Simulation summary

According to r2SCAN on r2SCAN+rVV10 geometries, a C atom (in a molecule with no bond to the surface; bonded to H, N and 2 C; one of 2 alike) of intact adsorbed SiH3(NiPr2) on α-cristobalite SiO<sub>2</sub>(101) slab with single (Q3) silanols at a coverage of 4.9 nm⁻² (surface coverage 0.61 nm⁻²) has a Bader charge of C (ground state) of 0.35 e, a Bader charge of C (with the core hole, counting its charge) of -0.72 e and an adsorbate's gain of Bader electrons with the core hole (which overstates the charge transfer) of 0.05.
At the r2SCAN on r2SCAN+rVV10 geometries level, a C atom (in C13H17HfO; bonded to 3 H and C; C-C 1.47 Å) of reacted Hf(MeCp)2Me(OMe) (split into C13H17HfO (on Ru) and CH3 (on Ru)) on uncovered (0001) face of ruthenium (surface coverage 0.63 nm⁻²) (remark: other products may be lower) shows a Bader charge of C (ground state) of 0.00 e, a Bader charge of C (with the core hole, counting its charge) of -1.18 e and an adsorbate's gain of Bader electrons with the core hole (which overstates the charge transfer) of 0.56.